DFT results

When a Pt-on-Pd substitution in a sheet of SnPdSe4 (substitution level 1/6) is calculated with HISS, the theoretical maximum gap around the Fermi energy is 1.404 eV and the theoretical energy gap between occupied and unoccupied states is 1.404 eV.
When the (1 0 0) face of VCsS2 (space group #15) (d_slab = 10.2 Å) is calculated with r²SCAN, the work function Φ is 3.08 eV.
We ran r²SCAN+rVV10 on a neutral Ti-on-In antisite in InFe4Ti (space group #216) (simulation box of 24 atoms) (remark: doubtful) and found that its density of states within about 0.4 eV of the Fermi energy is 0.647 states/eV per atom, its spin polarisation near the Fermi level is -24.39 %, its net magnetic moment of the simulation cell (spin only) is 30.15 μB and its highest spin magnetic moment among all atomic sites is 2.482 μB.
When BiHg5Te6 (space group #1) (distant dopant pair) is calculated with r²SCAN (remark: doubtful: it includes the strain energy of another functional's geometry), the pair binding energy (negative = bound) is -0.937 eV.
We ran r²SCAN+rVV10+SOC on a neutral Sr vacancy defect in HfSrP2 (space group #160) (simulation box of 28 atoms) and found that its density of states within about 0.4 eV of the Fermi energy is 0.230 states/eV per atom.
When the (1 0 0) face of molybdenum monoboride (MoB) (space group #141) (d_slab = 7.8 Å) is calculated with r²SCAN, the theoretical energy gap is 0.00 eV. Measurements on bulk MoB (α, I41/amd) find a band gap of 0 eV (metallic, no gap).
We ran rMS-RPBEl on the (0 0 1) face of NbTa4 (space group #87) (d_slab = 11.5 Å) and found that its density of states within about 0.2 eV of the Fermi energy is 1.079 states/eV per atom.
When ScYNa2Se4 (space group #10) is calculated with HSE06, the theoretical maximum gap around the Fermi energy is 2.434 eV and the theoretical energy gap between occupied and unoccupied states is 2.434 eV.
When a Cd-on-In substitution (site 2 of 3) in In5Ag2 (space group #139) (substitution level 1/25) is calculated with HSE12, the density of states within about 0.4 eV of the Fermi energy is 0.342 states/eV per atom.
We ran PBEsol on a neutral Hf-on-Sc antisite (site 2 of 4) in HfSc6MgO12 (space group #5) (40-atom supercell, elemental reference states) (remark: doubtful: two programs disagree under PBEsol) and found that its energy of formation is 1.48 eV.
We ran r²SCAN+rVV10 on a Cl-on-S substitution (site 1 of 3) in InNiLa3S7 (space group #173) (substitution level 1/14) (remark: not the ground state; doubtful: the run may have ended in a false, metastable or unconverged electronic or spin state) and found that its highest spin magnetic moment among all atomic sites is 1.194 μB.
When Fr5Cl2I3 (space group #12) is calculated with PBEsol, the cell volume per atom is 51.9 Å³/atom.
We ran EV93 on a neutral Sb-on-Pd antisite in Cu4PdSb (space group #216) (simulation box of 24 atoms) and found that its density of states within about 0.4 eV of the Fermi energy is 0.306 states/eV per atom.
We ran r²SCAN+D3(BJ)-ATM on neutral interstitial Na in LaNa3Cl6 (space group #148) (30-atom supercell, elemental reference states) and found that its energy of formation is 0.29 eV.
We ran PBEsol on a (100) film of NbNi8 (about 11 Å thick ({110} on the underlying cubic axes), with Cu for the outermost Ni) and found that its net magnetic moment μ is 0.04 μ_B/atom.
When β-Mn-type Ag2Pd3S is calculated with MS-PBEl, the density of states within about 0.4 eV of the Fermi energy is 0.334 states/eV per atom.